monoclinic CoCu2O5Si (space group No. 12) by r²SCAN+U and HSE06 => static dielectric constant 8.3
tetragonal chromium tantalum niobium oxide (CrTaNbO6) (space group No. 102) by PBEsol+U => static dielectric constant 27.1
Zn2CoO4 (space group P4122) by r²SCAN+U and HSE06 => static dielectric constant 12.2
monoclinic lutetium yttrium oxide (Lu15YO24) (space group No. 5) by r2SCAN => static dielectric constant 12.6